non-crystalline In–Ga–Zn oxide with [In]:[Ga]:[Zn] = 1:1:2, Ga atom (bonded to 4 O; 3.82 Å from the defect) at an O vacancy holding one H (charge +1; as H on metal; the missing O was bonded to 1 In, 1 Ga and 2 Zn; nearest metals Ga at 1.8 Å, Zn at 2.2 Å, In at 2.5 Å, Zn at 2.9 Å and Ga at 3.2 Å); r2SCAN (remark: not checked against measurements; a learned potential made the glass; without the cell's charged background, about 0.2 eV higher per unit of positive charge; with the core hole its sign may differ); initial-state contribution to the Ga 1s binding energy shift from the average over Ga atoms in the defect-free film -0.31 eV; initial-state Ga 1s core-level binding energy shift relative to the same atom in the defect-free structure 0.15 eV
isolated Cr adatom on the bare InP(110) surface; PBEsol (remark: the same calculation in r2SCAN+rVV10 missed its lab check on metal adatoms; the adatom is metastable, as it's lower once it enters or rearranges the surface; it lies within the top layers, so is no ordinary adatom); adatom adsorption energy E_ads (gas-phase atom as zero, negative if bound) -2.671 eV
the reaction Si3H8* → SiH3SiH2SiH2* + H* on Si-terminated PtSi(011) (axes b < a < c) precovered with 15.8 Si per nm², 1.58 nm² cell; optB88-vdW//rev-vdW-DF2 (remark: not checked against measurements; the surface itself rearranges; the layer rearranges into a lower form than its reference; an adsorbed state may be short-lived; the search may have missed a lower arrangement of the layer); surface reaction energy ΔE, each adsorbate in its own cell -1.59 eV
bare bixbyite In2O3(111), surface In atom (bonded to 5 O, and to O of the adsorbate; 0.9 Å below the adsorbate-free surface's top heavy atom) beside intact adsorbed acetic acid, coverage 0.56 per nm²; r2SCAN ΔSCF on r2SCAN+rVV10 geometries (remark: its calibration, in a metal, may not carry over; at best metastable, as a reacted form is lower); In 3d5/2 core ionization energy (relative to the vacuum level of the surface with no adsorbate, calibrated using one experimental peak) 449.11 eV